First-principles data

- C40 CrSi2(0001) surface, 8.5 Å slab: DFT-PBE (remark: doubtful) specific surface energy 1.90 J/m^2
- MoPBr (space group R3m), sheet, 1 layer: PBE+D3(BJ) average nearest-neighbour interatomic distance 2.509 angstrom, separation of the outermost nuclei along the surface normal 3.442 angstrom, lattice parameter a 3.215 angstrom